Calculations on NiSe in F-43m with GGA-PBEsol yield a calculated density of 6.314 g/cm³, an average distance from each atom to its closest neighbor of 2.274 angstrom, a unit-cell edge length a of 5.251 angstrom and a Ni-site bond length averaged over the 4 nearest neighbours of 2.274 angstrom. Experiment gives NiSe (phase not stated) a density of 7.2 g/cm³ (300 K). Calculations on RbAgO in I4/mmm (-1% biaxial strain parallel to (001)) with HSE06@PBE yield a theoretical minimum direct band gap of 3.022 eV. With MACE-MPA-0+D3(BJ) (machine-learned potential), we obtain for As2S2Te in I4_1md a mean atomic volume of 26.3 Å³ per atom. Calculations on Li2TaNbO6 in R3 with revPBE yield a ΔH_f of -2.49 eV per atom. With SevenNet-0 (machine-learned potential), we obtain for ordered Ba0.8Ca0.2O in I4/mmm a lowest optical phonon frequency at Γ (imaginary shown as negative) of -138.2 cm^-1. Calculations on SnGeSeTe in R3m (-1% biaxial strain parallel to (11-20)) with GGA-PBE yield an energy difference ΔE with respect to the unstrained lattice of 1.410 meV atom⁻¹ and a ⟨σ_∥⟩ (tension positive) of -0.736 GPa. Calculations on ordered TaAs0.5P0.5 in Imm2 (-1% biaxial strain parallel to (001)) with RPBE yield an average DOS within approximately ±0.2 eV of the Fermi level of 0.129 states/eV per atom. Calculations on MgMn6Sn6 in P6/mmm (opposite spins on successive (0001) layers) with GGA-PBEsol yield a net magnetic moment μ of 0.00 Bohr magnetons per atom. With PET-OMat-S+D3(BJ) (machine-learned potential), we obtain for Sb2Se2Te in R3m (+2% biaxial strain in the (0001) plane, other dimensions held) a lowest optical phonon frequency at Γ (imaginary shown as negative) of 47.05 cm^-1. Calculations on sulvanite Cu3TaS4 (in the unit cell of Cu3TaSe4) with GGA-PBE yield a theoretical minimum direct band gap of 2.280 eV. Calculations on Ta3NbV2N6 in P321 (+1.6% (0001) biaxial strain, out-of-plane dimension fixed) with GGA-PBE yield an energy difference ΔE with respect to the unstrained lattice of 11.77 meV atom⁻¹ and a ⟨σ_∥⟩ (tension positive) of 10.57 GPa. Calculations on MoSi in Cmmm with GGA-PBE yield an average DOS within approximately ±0.2 eV of the Fermi level of 0.758 states/eV per atom and a mean carrier speed at the Fermi energy of 6.147 10⁵ m/s. With r2SCAN meta-GGA, we obtain for HfSn3O8 in C222 a calculated density of 6.670 g/cm³, an average distance from each atom to its closest neighbor of 2.053 angstrom, a unit-cell edge length a of 5.635 angstrom, a b of 10.39 angstrom, a lattice parameter c of 5.635 angstrom and a Sn-site bond length averaged over the 6 nearest neighbours of 2.066 angstrom. Calculations on KHgSb in P6_3/mmc with SevenNet-l3i5+D3(BJ) (machine-learned potential) (remark: doubtful: it relaxed to a cell whose proportions differ from the given one's by over 8%; without LO-TO splitting) yield a highest optical phonon frequency at Γ of 121 cm^-1. Calculations on TiC in Fm-3m (in the unit cell of VC) with optB86b-vdW yield an average DOS within approximately ±0.2 eV of the Fermi level of 0.137 states/eV per atom. Calculations on an ultrathin sheet of GeBiScTe4 with GLLB-SC yield a theoretical energy gap of 1.56 eV.